Ag2BeGeS4 in I-4, (110) surface, ending in half a plane of AgBe over S, from the bulk band edges | DFT-r2SCAN | ionization potential: 5.98 eV
GaLaOSe$_{2}$(100) surface in Pca2$_{1}$, terminated by half a layer of La$_{2}$Se$_{2}$ over Se, from the bulk band edges | DFT-r2SCAN | ionization potential: 4.91 eV
ordered ZnTe$_{0.2}$Se$_{0.8}$(001) surface in I$\bar{4}$m2, terminated by half a layer of Zn over Se, Zn and Te, from the bulk band edges | DFT-HSE06 | ionization potential: 5.67 eV
K4ZnBi2(110) surface in C2221, top layer a half-occupied layer of K, then K, from the bulk band edges | r²SCAN+rVV10 | ionization potential: 2.57 eV
LiLa2HO3 in Immm, (011) surface, ending in LiH over O, from the bulk band edges | DFT-r2SCAN | ionization potential: 5.26 eV
B1 yttrium nitride(110) surface, terminated by half a layer of YN over YN, from the bulk band edges | DFT-HSE06 | ionization potential: 3.74 eV
ordered Ba$_{0.5}$Sr$_{0.5}$TiO$_{3}$(100) surface in P4/mmm, terminated by BaSrO$_{2}$ over Ti$_{2}$O$_{4}$, from the bulk band edges | DFT-HSE06 | ionization potential: 4.01 eV
hexagonal yttrium oxysulphide(10$\bar{1}$0) surface in P$\bar{3}$m1, terminated by half a layer of S over YO, from the bulk band edges | DFT-HSE06 | ionization potential: 6.64 eV
bismuth trifluoride(001) surface in Pnma, terminated by F (out of 3 F) over 2 F (out of 3 F) and Bi, from the bulk band edges | DFT-HSE06 | ionization potential: 8.87 eV
RhMgSr$_{2}$O$_{6}$(001) surface in I4/m, terminated by Sr$_{2}$O$_{2}$ over MgRhO$_{4}$, from the bulk band edges | DFT-HSE06 | ionization potential: 5.30 eV
C$_{3}$H$_{4}$KN$_{3}$OS$_{3}$(011) surface in P$\bar{1}$, terminated by H (out of HN) over S (out of HS), H (out of HS), N (out of HN) and C, from the bulk band edges | r²SCAN+rVV10 | ionization potential: 5.86 eV
cadmium metagermanate ilmenite(10$\bar{1}$1) surface, terminated by O over Ge, from the bulk band edges | DFT-HSE06 | ionization potential: 8.91 eV